Computed values

compound  space group  case  theory  remark  low-frequency dielectric constant  experiment
CdBa₂H₆  #225  cell parameters taken from Ba₂MgH₆  r2SCAN  -  19  -
HgBeS₂  #26  -  PBEsol  doubtful  13  -
RbCdClBr2  P21/m  +1.5% biaxial strain in the (001) plane  PBEsol  -  9  -
Ba₂PI  #166  -  PBEsol  doubtful  14  -
Ga₄InAlP₄Sb₂  #1  -  PBEsol  doubtful: it relaxed to a cell whose proportions differ from the given one's by over 8%  15  -
GaAl₃P₂Sb₂  #6  -  PBEsol  doubtful  13  -
CdSiN₂  #122  -  r2SCAN+D4  -  11  -
TlPS₂Se₂  #1  cell parameters taken from InPS₂Se₂  r2SCAN  -  14  -
Ba2Mg2SeS3  Pmm2  -  PBEsol  -  14  -
KCs₃H₄O₄  #1  -  PBEsol  -  12  -
AuAg₂RbS₂  #12  +1.6% biaxial strain in (010), no Poisson relaxation  PBEsol  -  9  -
Al₂Ga₂BP₅  #160  ε_biax = +1% in the (101̄0) plane  PBEsol  doubtful  12  -
Al₃GaInAs₅  #44  -  PBEsol  doubtful  13  -
Hf₂SrBaO₆  #146  +2.25% [0001]/[112̄0] shear strain  PBEsol  -  14  -
scandium orthoaluminate (ScAlO₃)  #11  ε_biax = -3% in the (100) plane  PBEsol  -  10  -
CsClF6  R-3  -0.8% biaxial strain in the (0001) plane  r2SCAN+D3(BJ)-ATM  -  8  -
bismuth trisulfide (Bi₂S₃)  #167  -  PBEsol  -  65  Bi2S3 (Pnma): static permittivity = 100 (single crystal)
pyrochlore La2Hf2O7  Fd-3m  -  r2SCAN  -  27  La2Hf2O7 (pyrochlore, Fd-3m): static permittivity = 22 (298 K, approximate, 25 nm epitaxial film on Si(001), high frequency, C-V accumulation capacitance)
zinc monoselenide (ZnSe)  -  -  r2SCAN+D3(BJ)-ATM  -  9  static permittivity = 9.1 (unclamped)
Hf₂Ba₃O₇  #139  ε_biax = +0.75% in the (100) plane  PBEsol  -  39  -
AgAlSiTe4  I-4  -  r2SCAN  -  10  -
ordered CdS₀.₂₅Se₀.₇₅  #121  -  r2SCAN  doubtful  10  -
Sc₄CdP₄S  #160  -  PBEsol  -  13  -
SrNiSO6  P312  -  r2SCAN  -  11  -
zinc telluride (ZnTe)  #136  -  PBEsol  -  11  ZnTe (zincblende): static permittivity = 10.1 (clamped)
Cd₂Mg₂STe₃  #8  ε_biax = -2.4% in the (001) plane  r2SCAN  -  9  -
zinc tantalate (ZnTa₂O₆)  #5  -  r2SCAN  -  14  ZnTa2O6 (Pbcn): static permittivity = 38 (ceramic, 298 K)
BiHfLaO₆  #149  -  PBEsol  -  20  -
InCuSiTe₄  #82  -  r2SCAN  -  12  -
HfZrGe2O8  I-4m2  +1.5% biaxial strain in the (100) plane  PBEsol  -  16  -
ScYRb₂Se₄  #10  [001] axis strained uniaxially by -1.2%  PBEsol  -  14  -
GaYCO  #166  [11̄00] axis strained uniaxially by -4.5%  PBEsol  -  20  -